First-principles data

bare W(110) surface relative to amorphous SiO₂ with 4.1 OH nm⁻², initial uptake of trimethylaluminium after the inhibitor bis(dimethylamino)dimethylsilane (100 Pa; a full layer wherever it stays), precursor gas at 10 Pa / transition-state theory on r2SCAN+rVV10 (no better than guessing on published processes) (remark: this method missed its lab check on sticking probabilities; first steps on ideal surfaces, not a film's selectivity; one patch of a glass that a learned potential made; the limits are for a further step that takes 1 s or no time; the slab has a lower form; this approach missed its lab check on selectivity; uptake on SiO2 is rough; uptake on W(110) is rough) / lower limit of log10 of the uptake-rate ratio W(110)/SiO₂ at 150 °C -6.7 / lower limit of log10 of the uptake-rate ratio W(110)/SiO₂ at 250 °C -0.2 / lower limit of log10 of the uptake-rate ratio W(110)/SiO₂ at 350 °C 0.1 / upper bound of log_10(r_W(110)/r_SiO₂), r = uptake rate, at 150 °C 6.0 / upper bound of log_10(r_W(110)/r_SiO₂), r = uptake rate, at 250 °C 6.0 / upper bound of log_10(r_W(110)/r_SiO₂), r = uptake rate, at 350 °C 5.9